Simulation summary

Within r²SCAN with spin-orbit coupling, by independent particles and with the shift to HSE06's gap, Cd$_7$Zn$_8$SnTe$_{12}$Se$_4$ (P1) (gap: HSE06, wavelength: 589, thickness: 500) (remark: rough) is found to have an absorption coefficient α at λ = 589 nm (SOC included) of 3.92 per μm.
Within BEEF-vdW, on RPBE's structures, YZr$_3$N$_4$(201) (Cmmm) (slab: large) is found to have an O adsorption energy (BEEF-vdW) of -1.27 eV.
Within DFT-r2SCAN, Mg4ZnSe5 (R3m) is found to have a shear modulus G of 19 GPa and a Young modulus of 51 GPa.
Within DFT-r2SCAN, ErNiP (P6$_3$/mmc) is found to have a density of 8.72 g cm⁻³, a ΔE vs. competing phases of -49 meV/atom and a DOS(E$_F$) of 0.42 per eV per atom.
The dilute limit of P doping in CoNiSi$_4$ (R-3m) was studied in DFT-r2SCAN, where its solution energy of P relative to its pure element equals 0.05 eV, its enthalpy of solution of P at saturation equals 0.52 eV and its P solute misfit volume ΔV equals -0.7 Å^3.
Ag$_8$PbCd$_3$Zn$_{12}$Ga$_8$S$_{32}$ (P1) was studied in r²SCANh, where its V/N equals 21.4 Å³/atom.
CuHgSe2 (I-42d) was studied in r²SCAN+rVV10, where its shear modulus G equals 13 GPa and its Young modulus equals 36 GPa.
Within DFT-r2SCAN, bismuth arsenate (P2$_1$/c) is found to have an electronic contribution to the dielectric constant from r2SCAN of 4.55.
Cr2Ta2O11 (R-3m) was studied in r²SCAN+U+rVV10, where its V/N equals 14.0 Å³/atom.
Ti$_{12}$Ga$_8$N$_3$S (R32) (non-spin-polarized) was studied in DFT-r2SCAN, where its ΔH$_f$ equals -0.98 eV atom⁻¹.
Within DFT-HSE06, pyrochlore Tb$_2$Zr$_2$O$_7$ is found to have a density of 7.04 g cm⁻³ and a ΔE vs. competing phases of 37 meV/atom.
P in an interstitial position in ε-bismuth oxide was studied in r²SCAN, against HSE06's band edges, where its donor transition level below the conduction band minimum equals 0.40 eV, its energy of the defect's acceptor level (E$_{VBM}$ = 0) equals 2.88 eV and its depth of the deepest CTL from the closest band edge equals 0.97 eV.
Ba2LuBiO6 (R-3) was studied in r²SCAN+rVV10, where its equilibrium crystal shape (ECS) elongation equals 1.05, its flatness of the Wulff construction equals 1, its largest {hkl} Wulff area fraction equals 27 %, its Wulff-averaged surface energy equals 1.33 J/m2, its energy of formation of a 5 nm nanocrystal equals -2.593 eV atom⁻¹ and its Wulff crystal sphericity equals 0.94.
V$_{40}$SiC$_{16}$ (P1) (non-spin-polarized) was studied in DFT-r2SCAN, where its density equals 6.17 g cm⁻³, its cohesive energy equals 5.93 eV atom⁻¹ and its DOS(E$_F$) equals 0.513 per eV per atom.
K$_3$TaSe$_4$ (Pnma) was studied in DFT-HSE06, where its calculated band-gap energy equals 3.05 eV.
SrCaSn (Pnma) was studied in optB86b-vdW, where its net spin moment equals 0.00 μ_B/atom.